orthorhombic Pd$_6$Ag$_5$Bi [Cmmm, orthorhombic] was studied in HSEsol, where its near-Fermi-level density of states (DOS, window half-width ≈ 0.4 eV) equals 0.245 states/eV per atom.

tetragonal Fe$_3$Ni$_4$Al [I4/mmm, tetragonal] was studied in r2SCAN, where its near-Fermi-level density of states (DOS, window half-width ≈ 0.4 eV) equals 0.600 states/eV per atom, its electron spin polarization in an energy window around E$_F$ equals -47.05 % and its maximum site-projected spin moment equals 3.043 μB.

AlB2-type MgB$_2$ [P6/mmm, hexagonal] was studied in LAK, where its near-Fermi-level density of states (DOS, window half-width ≈ 0.4 eV) equals 0.194 states/eV per atom.

orthorhombic TaTi$_9$Rh$_6$ [Cmmm, orthorhombic] (near pair) was studied in r2SCAN, where its near-Fermi-level density of states (DOS, window half-width ≈ 0.4 eV) equals 0.824 states/eV per atom.

Within PBEsol+U, tetragonal Ca$_6$Cu$_2$N$_4$SO [I4/mmm, tetragonal] is found to have a near-Fermi-level density of states (DOS, window half-width ≈ 0.4 eV) of 0.457 states/eV per atom.

A neutral Pd vacancy in YRhPdIn [F-43m] (32-atom cell) was studied in r²SCAN+SOC, where its near-Fermi-level density of states (DOS, window half-width ≈ 0.4 eV) equals 0.573 states/eV per atom.

Within MS2, Bi replacing Ni (site 1 of 2) in rhombohedral BaNi$_4$O$_8$ [R$\bar{3}$m, rhombohedral] (doped with 25% bismuth) is found to have a near-Fermi-level density of states (DOS, window half-width ≈ 0.4 eV) of 0.037 states/eV per atom, an electron spin polarization in an energy window around E$_F$ of 99.55 %, a total spin magnetic moment of the cell of 3 μB and a maximum site-projected spin moment of 0.857 μB.

Within LDA, monoclinic Ir$_7$NiGe$_4$ [C2/m, monoclinic] is found to have a near-Fermi-level density of states (DOS, window half-width ≈ 0.4 eV) of 0.620 states/eV per atom.